## Zn3Sb2 (P-1)
r²SCAN results
lattice constant a: 4.433 Å
lattice constant b: 7.622 Å
lattice constant c: 8.550 Å

## In$_5$PtCa (P4/mmm), iron substituting for platinum (Fe$_{Pt}$), 1 in 4
r²SCAN results
lattice constant a: 4.693 Å
lattice constant c: 7.527 Å
mean distance from the doped site to its 8 nearest neighbours: 2.757 Å
change in volume per atom: -0.276 %